Within RPBE, H diffusion along the Σ11 (113)[1-10] symmetric tilt grain boundary in fcc Rh (remark: the same calculation in r2SCAN missed its lab check) is found to have an Em of interstitial H along [1-10] of 0.27 eV and an Em of interstitial H along [33-2] of 0.39 eV.
Within GGA-PBEsol, H diffusion along the coincidence interface of Ru(0001) with Ti-terminated TiN(111) (16:13 coincidence cell, rotation angle 13.9°, TiN strained by 0.3% and 0.3%) (remark: the same calculation in r2SCAN missed its lab check; an idealized interface) is found to have an Em of interstitial H along [2-1-10] of 0.69 eV and an Em of interstitial H along [01-10] of 0.69 eV.